{"formula": "AlN", "sg": "P63mc", "case": "V on Al's site at the threading edge (a-type) dislocation, Burgers vector 1/3⟨11-20⟩, line along [0001], glide plane (1-100), core structure: 4 ring, one defect per 10.0 Å of line", "xc": "DFT (r2SCAN)", "shortest interatomic distance from V in the bulk crystal (charge state 0) [Å]": 1.97, "net charge on the vanadium atom from Löwdin population analysis, for the bulk defect with total charge 0 [e]": 1.22, "m_Hirshfeld(V) in the bulk, q = 0 [Bohr magnetons]": 1.73, "relaxation volume Ω_rel in the bulk for charge state 0 [Å³]": 3.6}